Q: What does vdW-DF3-opt2 give for the (010) face of CuSr2 (C2/m) (6.4 Å thick film) (remark: doubtful: it includes the strain energy of another functional's geometry)?
A: The surface energy is 0.58 J/m².

Q: What does r²SCAN give for the (001) face of Cl4Cs2Mg (I4/mmm) (8.4 Å thick film)?
A: The surface energy is 0.08 J/m².